DFT results

Compound & System & Functional & Remark & Result \\
\hline
Si(100)-(2×1) slab fully H-capped at the dimers, one H per dimer atom & etch step (*Si)2(*SiH)SnF + HF(g) + H2O(g) → (*Si)(*SiH)SnF2 + *SiH + H2O(g) (HF breaking the Sn-Si back bond, with H2O as the proton's relay; Sn in place of the reacting Si atom), simulation cell with a 1.18 nm² cross-section parallel to the surface & transition-state theory on ωB97M-V//r2SCAN+rVV10 & r2SCAN+rVV10 missed its lab check on barriers & log10 of the rate constant of crossing the barrier in s⁻¹ (from the adsorbed state, 25 °C) -18.0; log10 of the rate constant of crossing the barrier in s⁻¹ (from the adsorbed state, 250 °C) -5.2; log10 of the rate constant of crossing the barrier in s⁻¹ (from the adsorbed state, 600 °C) 1.7 \\
α-cristobalite SiO$_{2}$(101) surface with a single-silanol density of 4.9 nm⁻² & reaction O-AlEt2* + H2O + H2O → O-AlEt(OH)* + C2H6 + H2O (co-reactant's ligand exchange; following O-H* + AlEt3 → O-AlEt2* + C2H6; the grafted Al is bonded to one O and one OH of the surface), cell cross-section 1.63 nm² parallel to the surface & transition-state theory on RPBE//r2SCAN+rVV10 & r2SCAN+rVV10 missed its lab check on barriers & log10 of the rate constant of crossing the barrier in s⁻¹ (from the adsorbed state, 100 °C) 4.3; log10 of the rate constant of crossing the barrier in s⁻¹ (from the adsorbed state, 200 °C) 5.9; log10 of the rate constant of crossing the barrier in s⁻¹ (from the adsorbed state, 300 °C) 7.0; log10 of the rate constant of crossing the barrier in s⁻¹ (from the adsorbed state, 400 °C) 7.7 \\
germanium monolayer on silicon (001)-(2×1), hydrogen-passivated away from the reaction site & reaction SnH2* → Sn* + H2(g) (elimination from an adsorbed fragment; the group's H leaves with one of its own H atoms) bridging neighbouring atoms of two dimers in one row (Ge and Ge), cell cross-section 2.36 nm² parallel to the surface & transition-state theory on r2SCAN+rVV10 & not checked against measurements & log10 of the rate constant of crossing the barrier in s⁻¹ (400 °C) 2.3; log10 of the rate constant of crossing the barrier in s⁻¹ (600 °C) 4.9; log10 of the rate constant of crossing the barrier in s⁻¹ (800 °C) 6.5; log10 of the rate constant of crossing the barrier in s⁻¹ (1000 °C) 7.6 \\